DFT results

When an Ir_{Co} center in NbRuCo4 (F-43m) (1 in 16) is calculated with HSE06 (remark: doubtful: the cells may be in different spin or electronic states, so their differences needn't come from the stated change), the density of states N(E) averaged over approximately EF ± 0.4 eV is 0.416 states/eV per atom, the spin polarisation near the Fermi level is -29.92 %, the total magnetization of the cell is 34.44 μ_B and the maximum local spin moment is 2.229 μ_B.
We ran r2SCAN+rVV10 on a Bi_{S} center (next to 2 Mo and 1 Nb) in NbMo3S3Se5 (Cm) (1 in 6) (remark: doubtful: it includes the strain energy of another functional's geometry) and found that its substitution energy E_sub is 2.36 eV.
We ran PBEsol on the (10-11) surface of CaZn2Sb2 (P-3m1) (10.2 Å film) and found that its valence band maximum below the vacuum level is 4.04 eV.
We ran HSE06 on a (110)-oriented CsCl-type thorium monoselenide surface (20.4 Å film) and found that its calculated band gap is 0.00 eV. In experiments on bulk ThSe (Fm-3m), the band gap is 0 eV (a metal, no gap).